DFT results

compound & space group & case & theory & remark & result \\
\hline
Co3Se4O10Cl2 & C2/m & - & BEEF-vdW & - & largest spin moment on one atom 2.597 μB \\
WMoVSe6 & Cm & sheet, 1 layer & HSE06+D3(BJ) & - & largest spin moment on one atom 1.257 μB \\
iron(II) fluoride (FeF$_{2}$) & C2/m & (110) slab, 12.0 Å film & HISS & not the ground state & largest spin moment on one atom 3.670 μB \\
SrFe$_{2}$O$_{6}$ & P-31m & - & PBEsol+U+SOC & - & largest spin moment on one atom 2.896 μB; largest orbital moment on one atom, in size 0.013 μB \\
manganese gallate (MnGa$_{2}$O$_{4}$) & C2/m & (110) slab, 11.5 Å film & DFT (PBEsol) & not the ground state & largest spin moment on one atom 4.150 μB \\
CrFe3Ir4 & I4/mmm & (100) surface, 9.3 Å film & DFT (r2SCAN) & doubtful & largest spin moment on one atom 3.130 μB \\
Li$_{3}$H$_{3}$N$_{2}$ & Pm & S substituting for N (SN) (4-fold site), 1 in 8 & DFT (r2SCAN) & - & largest spin moment on one atom 0.070 μB \\
gadolinium nickelate (GdNiO$_{3}$) & R-3c & Sr substituting for Gd (SrGd), 1 in 8 & DFT (PBEsol) & - & largest spin moment on one atom 6.862 μB \\
CuFeCl$_{3}$Br & P1 & - & TASK & - & largest spin moment on one atom 3.942 μB \\
UPd5Al2 intermetallic & Fmmm, orthorhombic & - & HISS & - & largest spin moment on one atom 1.917 μB \\
CoAg$_{3}$Al$_{3}$(11-20) surface & R3m & 7.1 Å film & DFT (PBEsol) & - & largest spin moment on one atom 1.445 μB \\
UNI & P4/nmm & two-dimensional (2D) nanosheet, 1 layer & HSE06+D3(BJ) & - & largest spin moment on one atom 1.620 μB \\